Calculated properties

According to r2SCAN+rVV10, a shorted capacitor of polar (Pca21) ZrO2 (001) between W(110) electrodes (8 cation planes thick, bcc W strained to fit the film, abrupt single-domain model, polarization counted from cubic fluorite, with 1/2 O removed and 1/2 F added for each outermost cation at its top interface, polarized away from the top interface, planes counted from the interface that the polarization points away from) (remark: not checked against measurements) has a cation ⟨q_Bader⟩ in cation layer 1 of 2.47 e, a cation ⟨q_Bader⟩ in cation layer 2 of 2.68 e, a cation ⟨q_Bader⟩ in cation layer 3 of 2.68 e, a cation ⟨q_Bader⟩ in cation layer 4 of 2.68 e, a cation ⟨q_Bader⟩ in cation layer 5 of 2.68 e and a cation ⟨q_Bader⟩ in cation layer 6 of 2.68 e.

According to r2SCAN+rVV10, a shorted Hf0.5Zr0.5O2-based FeCAP (Pca21 phase, (111) orientation) with Pt(111) electrodes (6 cation planes thick, ordered alloy, fcc Pt strained to fit the film, abrupt single-domain model, polarization counted from cubic fluorite, polarized from bottom to top, with one O vacancy just above cation plane 4 from the bottom (by its place in the cubic fluorite), on a site that is threefold in the bulk, one per 45 Å², neutral cell, planes counted from the interface that the polarization points away from) (remark: not checked against measurements; an electrode reconstructed; the defect may be spread over several sites) has a cation ⟨q_Bader⟩ in cation layer 1 of 2.59 e, a cation ⟨q_Bader⟩ in cation layer 2 of 2.67 e, a cation ⟨q_Bader⟩ in cation layer 3 of 2.68 e, a cation ⟨q_Bader⟩ in cation layer 4 of 2.67 e, a cation ⟨q_Bader⟩ in cation layer 5 of 2.67 e and a cation ⟨q_Bader⟩ in cation layer 6 of 2.57 e.

At the r2SCAN+rVV10 level, a short-circuited metal-insulator-metal stack (metal: Pt(111), insulator: wurtzite Al0.67Sc0.33N(0001)) (8 cation planes thick, ordered alloy with zigzag chains of the rarer cation, fcc Pt strained to fit the film, abrupt single-domain model, with Ru in place of the metal of the electrode's first plane at its top interface, polarized away from the top interface, planes counted from the interface that the polarization points away from) (remark: not checked against measurements; an electrode reconstructed) shows a cation ⟨q_Bader⟩ in cation layer 1 of 2.21 e, a cation ⟨q_Bader⟩ in cation layer 2 of 2.23 e, a cation ⟨q_Bader⟩ in cation layer 3 of 2.23 e, a cation ⟨q_Bader⟩ in cation layer 4 of 2.23 e, a cation ⟨q_Bader⟩ in cation layer 5 of 2.23 e and a cation ⟨q_Bader⟩ in cation layer 6 of 2.23 e.